First-principles data

* orthorhombic MgH(BH₄) (#24): DD-RSH-CAM computed energy by which the lowest direct gap exceeds the band gap with the DD-RSH-CAM functional 0.64 eV
* rhombohedral Cs₂K₃AgAs₂ (#160): DD-RSH-CAM with spin-orbit coupling computed energy by which the lowest direct gap exceeds the band gap with the DD-RSH-CAM functional 0.43 eV
* cubic CeMgF₆ (#225): DD-RSH-CAM with spin-orbit coupling computed energy by which the lowest direct gap exceeds the band gap with the DD-RSH-CAM functional 0.00 eV
* Ca2C3 (C2/m): DD-RSH-CAM computed energy by which the lowest direct gap exceeds the band gap with the DD-RSH-CAM functional 0.23 eV
* cubic cesium thallium trichloride (#225): DD-RSH-CAM with spin-orbit coupling computed energy by which the lowest direct gap exceeds the band gap with the DD-RSH-CAM functional 0.70 eV
* tetragonal LiCuAl₂Se₄ (#82): DD-RSH-CAM with spin-orbit coupling computed energy by which the lowest direct gap exceeds the band gap with the DD-RSH-CAM functional 0.00 eV
* Na6BiH2Cl (Pmn21): DD-RSH-CAM with spin-orbit coupling computed energy by which the lowest direct gap exceeds the band gap with the DD-RSH-CAM functional 0.00 eV
* cubic potassium hydride (#225): DD-RSH-CAM computed energy by which the lowest direct gap exceeds the band gap with the DD-RSH-CAM functional 0.00 eV